Calculated properties

formula	theory	remark	adsorption energy relative to the free atom (negative = bound) [eV]
a single Si adatom on bare cubic TaN(100), distorted	rev-vdW-DF2	not checked against measurements; the adatom is metastable, as it's lower once it enters or rearranges the surface; a soft, vacancy-free slab, unlike the real crystal	-4.413
a single Mo adatom on Cu(100) with Ta in a quarter of its top layer	r2SCAN+rVV10	this method missed its lab check on metal adatoms; a lower site may have been missed; the adatom is metastable, as it's lower once it enters or rearranges the surface; the adatom is partly embedded, or the surface buckles under it; the added element's arrangement is assumed	-4.546
H_1 on monolayer MoS2	HSE06+D3(BJ)//r2SCAN+rVV10	not checked against measurements	-0.755
single tantalum adatom on bare TiN(111) ending in Ti	RPBE	the same calculation in r2SCAN+rVV10 missed its lab check on metal adatoms; the program warned about an electronic state; the slab's magnetism may be an artefact	-5.530
a single Ru adatom on one layer of pseudomorphic Pt on W(110)	r2SCAN+rVV10	this method missed its lab check on metal adatoms; the added element's arrangement is assumed	-4.229
a single Co adatom on Mo(110) with Si in a quarter of its top layer	GGA-PBEsol	the same calculation in r2SCAN+rVV10 missed its lab check on metal adatoms; functionals disagree on its spin; the added element's arrangement is assumed	-5.098
individual chlorine atom on otherwise adsorbate-free NiSi(010) (Pnma indexing, smallest lattice constant b)	r2SCAN+rVV10	not checked against measurements; probably depends on the cell's size; the thin slab distorts; the surface is metastable, as it has a lower form	-3.874
single adatom of W on Ta(110) with one quarter of its top-layer sites taken by Si	GGA-PBEsol	the same calculation in r2SCAN+rVV10 missed its lab check on metal adatoms; the adatom is metastable, as it's lower once it enters or rearranges the surface; the added element's arrangement is assumed	-7.649
single adatom of Ru on Co(0001) with one quarter of its top-layer sites taken by Ag	RPBE	the same calculation in r2SCAN+rVV10 missed its lab check on metal adatoms; the added element's arrangement is assumed	-4.619
a single Rh adatom on Rh(111) with Cr in a quarter of its top layer	GGA-PBEsol	the same calculation in r2SCAN+rVV10 missed its lab check on metal adatoms; the added element's arrangement is assumed	-5.725
manganese adatom on graphene	r2SCAN+rVV10	this method missed its lab check on metal adatoms	-0.407
single Cu adatom on bare rutile TiO2(110)	GGA-PBEsol	the same calculation in r2SCAN+rVV10 missed its lab check on metal adatoms; depends on the slab's thickness	-2.141
single adatom of Cu on Ru(0001) with one quarter of its top-layer sites taken by Ga	GGA-PBEsol	the same calculation in r2SCAN+rVV10 missed its lab check on metal adatoms; the added element's arrangement is assumed	-3.449
single Si adatom on uncoated AlN(10-10)	rev-vdW-DF2	not checked against measurements	-3.414
Cu/Hf(0001) (single adatom)	RPBE	the same calculation in r2SCAN+rVV10 missed its lab check on metal adatoms; the slab's magnetism may be an artefact	-3.209
N/Al(111) (single adatom)	RPBE	not checked against measurements	-6.065
single copper adatom on the silicon (100)-(2×1) surface with one chlorine atom bonded to every dimer atom	rev-vdW-DF2	the same calculation in r2SCAN+rVV10 missed its lab check on metal adatoms; the adatom is metastable, as it's lower once it enters or rearranges the surface	-1.755
single Cu atom adsorbed on the Ir(111) surface at a biaxial tensile strain of 1.5%	RPBE	the same calculation in r2SCAN+rVV10 missed its lab check on metal adatoms	-2.796
a single Ru adatom on Ag(100)	r2SCAN+rVV10	this method missed its lab check on metal adatoms	-3.028
single Mo adatom on monolayer h-BN	HSE06+D3(BJ)//r2SCAN+rVV10	the same calculation in r2SCAN+rVV10 missed its lab check on metal adatoms	-0.375
single Ag adatom on uncoated GaN(10-10)	rev-vdW-DF2	the same calculation in r2SCAN+rVV10 missed its lab check on metal adatoms	-1.459
Nb monomer on Nb(110)	r2SCAN+rVV10	this method missed its lab check on metal adatoms; functionals disagree on its spin	-5.354
single Mo adatom on bare CoSi2(111), ending in a Si-Co-Si trilayer	r2SCAN+rVV10	this method missed its lab check on metal adatoms	-6.008